Computed values

- Gd1 Na1 O1 Se1 [I-4m2]: r2SCAN Gd–O nearest-neighbor distance 2.29 Å, Na–Se nearest-neighbor distance 2.96 Å
- Cr2 Fe1 O8 Rb1 [Pnma]: r2SCAN+U Cr–O nearest-neighbor distance 1.58 Å, Fe–O nearest-neighbor distance 1.98 Å, Rb–O nearest-neighbor distance 2.89 Å
- Pd4 Sb4 Sr3 [Immm]: r2SCAN+rVV10 Pd–Sb nearest-neighbor distance 2.58 Å, Sr–Sb nearest-neighbor distance 3.41 Å, Sr–Pd nearest-neighbor distance 3.45 Å
- Co1 Nb1 P2 [Pnma]: r2SCAN Co–P nearest-neighbor distance 2.20 Å, Nb–P nearest-neighbor distance 2.52 Å
- In1 Rh1 Sc2 [P4/mmm]: r2SCAN Sc–Rh nearest-neighbor distance 2.78 Å, Sc–In nearest-neighbor distance 3.16 Å
- Pd5 Te1 Tl1 [P4/mmm]: r2SCAN Pd–Te nearest-neighbor distance 2.67 Å, closest Pd–Pd contact distance 2.87 Å, Pd–Tl nearest-neighbor distance 2.87 Å
- ZnIn2SnSb4 [I-42m]: r2SCAN+rVV10 Zn–Sb nearest-neighbor distance 2.64 Å, In–Sb nearest-neighbor distance 2.81 Å, Sn–Sb nearest-neighbor distance 2.83 Å
- scandium orthophosphate [P63mc]: r2SCAN P–O nearest-neighbor distance 1.53 Å, Sc–O nearest-neighbor distance 1.95 Å
- Al1 Sc3 Zn2 [Cmmm]: r2SCAN Sc–Zn nearest-neighbor distance 2.86 Å, Sc–Al nearest-neighbor distance 2.90 Å
- C16H16N4O [P-1]: r2SCAN+rVV10 H–O nearest-neighbor distance 0.99 Å, H–N nearest-neighbor distance 1.01 Å, C–H nearest-neighbor distance 1.08 Å, C–N nearest-neighbor distance 1.29 Å, closest N–N contact distance 1.37 Å, closest C–C contact distance 1.39 Å
- barium monosilicide [Cmcm]: r2SCAN closest Si–Si contact distance 2.49 Å, Ba–Si nearest-neighbor distance 3.42 Å
- RbB6 [Pm-3m]: r2SCAN closest B–B contact distance 1.71 Å, Rb–B nearest-neighbor distance 3.13 Å
- Ce2 Gd1 Pb3 Pt3 [Amm2]: r2SCAN Pt–Pb nearest-neighbor distance 2.86 Å, Gd–Pt nearest-neighbor distance 3.11 Å, Ce–Pt nearest-neighbor distance 3.13 Å
- CuAlGeS4 [I-4]: r2SCAN Ge–S nearest-neighbor distance 2.24 Å, Al–S nearest-neighbor distance 2.26 Å, Cu–S nearest-neighbor distance 2.31 Å
- Br4 In1 Na3 [P2/c]: r2SCAN+rVV10 Na–Br nearest-neighbor distance 2.87 Å, In–Br nearest-neighbor distance 3.16 Å
- Co1 Sc6 Te5 [C2/m]: r2SCAN+rVV10 Co–Sc nearest-neighbor distance 2.44 Å, Sc–Te nearest-neighbor distance 2.94 Å
- In1 K6 Sn2 [R-3m]: r2SCAN In–Sn nearest-neighbor distance 2.79 Å, K–Sn nearest-neighbor distance 3.62 Å, closest K–K contact distance 3.74 Å
- Co3 Rh4 [I4/mmm]: r2SCAN closest Co–Co contact distance 2.39 Å, Co–Rh nearest-neighbor distance 2.56 Å
- O12 Pu1 Rb2 U3 [R-3m]: r2SCAN+U U–O nearest-neighbor distance 2.01 Å, Pu–O nearest-neighbor distance 2.22 Å, Rb–O nearest-neighbor distance 3.11 Å
- C16H12N6O2 [P21/c]: r2SCAN+rVV10 C–H nearest-neighbor distance 1.08 Å, C–N nearest-neighbor distance 1.30 Å, C–O nearest-neighbor distance 1.34 Å, closest C–C contact distance 1.38 Å
- AgZnBr3 [C2/m]: r2SCAN+rVV10 Zn–Br nearest-neighbor distance 2.39 Å, Ag–Br nearest-neighbor distance 2.73 Å
- Al2 Fe1 Pd1 Pt2 Ti2 [P-4m2]: r2SCAN Ti–Fe nearest-neighbor distance 2.63 Å, Ti–Pt nearest-neighbor distance 2.63 Å, Fe–Al nearest-neighbor distance 2.65 Å, Pt–Al nearest-neighbor distance 2.65 Å, Pd–Al nearest-neighbor distance 2.67 Å
- Au2 In3 Sr3 [Cmcm]: r2SCAN Au–In nearest-neighbor distance 2.82 Å, Sr–Au nearest-neighbor distance 3.28 Å, Sr–In nearest-neighbor distance 3.35 Å
- In2Ga4Bi [P2/m]: r2SCAN closest Ga–Ga contact distance 2.78 Å, Ga–Bi nearest-neighbor distance 3.06 Å, In–Ga nearest-neighbor distance 3.06 Å